Simulation summary

## O vacancy in monoclinic ZrO2(010) stack with TiN(001) electrodes and 5.5 extra O per nm², N = 9.2×10¹³ cm⁻², m-ZrO2 site coordinated to 4 Zr, 7.1 Å from the electrode's outermost plane at interface 2
LAK results
remark: one site in one model; another charge is nearly as low
defect charge state with EF aligned to the electrode Fermi level: 1 e
ΔN_Bader of the electrode due to the defect (positive for electrons gained): 0.37

## Al on Hf's site in a stack of monoclinic HfO2(010) between TiN(001) electrodes with 3.7 more O per nm², N = 9.4×10¹³ cm⁻², m-HfO2 site coordinated to 7 O, 10.8 Å from the electrode's outermost plane at interface 2
DFT-HSE06 results
remark: one site in one model
defect charge state with EF aligned to the electrode Fermi level: -1 e
ΔN_Bader of the electrode due to the defect (positive for electrons gained): -0.47
shortest bond length of the Al atom, to O: 1.85 Å
qB(Al), the net Bader charge: 2.59 e